Computed values

1. Ir3MoTi4 (space group I4/mmm, #139): LDA (remark: doubtful: it includes the strain energy of another functional's geometry) formation energy from the elements -0.82 eV per atom
2. SnGeHgO2Cl2 (space group Cm): PBEsol formation energy from the elements -0.92 eV per atom
3. Ga3AlTe6 (space group P1, #1): PBEsol+D3(BJ) formation energy from the elements -0.24 eV per atom
4. In2Ga2As3Sb (space group Fmm2, #42): MACE-MPA-0 (machine-learned potential) formation energy from the elements -0.23 eV per atom